Computed values

HISS predicts that an O vacancy near the interface of monoclinic ZrO₂ with its (001) face on amorphous SiO₂ (interface 2, 1.8 Å deep in monoclinic ZrO₂, 3 bonds to Zr) (remark: one site in one model; one charge is only metastable; the same calculation in HSE06 missed its lab check) has an ε(-1/-2) − E_VBM (monoclinic ZrO₂) of 6.10 eV.